C20H25NO4 in P1 | HSE06 | calculated smallest direct gap: 3.88 eV | calculated SOC-corrected band gap: 3.82 eV
Ag5AuTe6 in P-1 | r²SCAN+rVV10 | average partial charge on silver by Bader partitioning: 0.16 e | average partial charge on gold by Bader partitioning: -0.22 e | average partial charge on tellurium by Bader partitioning: -0.10 e
orthorhombic Sr2Bi2O5 in Pnma | r²SCAN + SOC | SOC-induced valence-band spin splitting: 0.00 meV | valence-band spin-splitting coefficient α: 0.00 eV Å | magnitude of the conduction-band spin splitting: 0.00 meV | spin-splitting coefficient αCB: 0.00 eV Å
orthorhombic Y4IrTe in Pnma, 193Ir Mössbauer resonance | r2SCAN | iridium isomer shift referenced to metallic iridium: 2.34 mm/s
Li2MgNpSe4 in P2/m | r2SCAN | principal EFG component Vzz at the Mg site: 0.195 ×10²¹ V/m² | ηQ(Mg): 0.90 | Mg quadrupolar coupling magnitude: 0.938 MHz | highest ν_NQR(Mg): 0.252 MHz
cubic Zr4Zn2C in Fd-3m | r2SCAN | bulk modulus K: 130 GPa
orthorhombic Ta3Ru in Immm | r2SCAN | per-atom electron population of the occupied Ta(5d) states: 4.0 | band center ε_5d − EF of occupied Ta states: -2.51 eV | per-atom electron population of the occupied Ru(4d) states: 7.2 | band center ε_4d − EF of occupied Ru states: -3.29 eV
C4H4Ag2O4S in P21/c | r²SCAN+rVV10 | principal EFG component Vzz at the S site: -19.1 ×10²¹ V/m² | ηQ(S): 0.74 | S quadrupolar coupling magnitude: 32.1 MHz | highest ν_NQR(S): 17.5 MHz
tetragonal NiRh2O4 in I41md | r²SCAN+U | ΔEf: -1.00 eV atom⁻¹
hexagonal Zn4In2O7 in P63/mmc | r²SCAN shifted to the HSE06 gap | refractive index perpendicular to the c axis at 589 nm: 2.12 | n (E ∥ c, λ = 589 nm): 2.09
VNiPt4 in Cmmm | r2SCAN | calculated VBM–CBM gap: 0.00 eV
alpha-BaZn2P2 | HSE06 | calculated VBM–CBM gap: 0.94 eV
trigonal Ca2MgIn6 in P-3m1 | r2SCAN | elastic shear modulus: 14.4 GPa | Young modulus: 38.9 GPa | lateral contraction ratio ν: 0.35 | volumetric mass density: 5.54 g/cm³ | bulk modulus (K): 43.7 GPa | universal anisotropy index A^U: 0.24
Ca3PbTi4O12 in Pm | r2SCAN | average electron effective mass: 1.00 m_e
Y5Al2Sn in I4/mcm | r2SCAN | interstitial electron count per f.u.: 0.13
monoclinic K3Sn(HF2)F6 in C2/c | r2SCAN | energy above the convex hull: 0.0 meV atom⁻¹ | energy of cohesion: 3.99 eV atom⁻¹ | volumetric mass density: 3.09 g/cm³ | formation enthalpy with spin-orbit coupling: -2.821 eV atom⁻¹